Computed values

[r2SCAN+SOC] Ga3GeNi4 [R3, rhombohedral], neutral N interstitial, 32-atom cell, from the pure elements (remark: doubtful: it includes the strain energy of another functional's geometry): E_f = 2.98 eV
[PET-OMat-S (machine-learned potential)] PtPdNi3 [C2/m], neutral Pt-on-Ni antisite (next to 5 Ni, 5 Pd and 1 Pt), 30-atom cell, from the pure elements: E_f = -0.15 eV